Simulation summary

rev-vdW-DF2 predicts that AbA AbA MoSSe bilayer, upper layer S-Mo-Se and lower layer Se-Mo-S (bottom to top) (1 GPa pressure applied perpendicular to the layers, first letter is the lowest site, anion sites in capitals) (remark: not checked against measurements; sensitive to the choice of valence shells) has a stacking energy (enthalpy) relative to AbA BcB of 113.95 meV per unit cell and a spacing of the atomic planes bounding the van der Waals gap of 3.481 Å.

r²SCAN predicts that Si<sub>3</sub>Ge (space group P-4m2) in which Se replaces 2.08% of the Si atoms (7.5×10²⁰ cm⁻³) (ordered alloy, neutral dopants (periodic supercell), site neighbored by 2 Si and 2 Ge, pristine r2SCAN lattice, site symmetry mm2) (remark: not checked against measurements; another form is close in energy, and other methods may prefer it) has a (c − c₀)/c₀ expected on cell optimisation of 0.231 %, a basal-plane strain upon cell relaxation of 0.098 %, a linear lattice strain per unit dopant concentration of 1.89 Å3 and a theoretical strain-induced band-gap shift (dopant lattice strain only) of 0.003 eV.

HSE gives V_Si with 3 H atoms added, near the interface of HfO<sub>2</sub> on Si(001) (top interface HfO<sub>2</sub>/Si(001), no. 1, 3.1 Å on the Si side) (remark: one site in one model) a net spin moment, q = 0 of 1 μB and a Hirshfeld spin population of the most spin-polarized atom, Si, charge state 0 of 0.49 μB.

r²SCAN+rVV10 with HSE06 band edges gives a bromine-for-arsenic substitution in Al4Sb3As [No. 215] (chemically ordered alloy) (remark: such peaks were too low in GaN) a photoluminescence peak energy for radiative recombination of a valence-band hole with the defect in charge state +1 of 0.62 eV.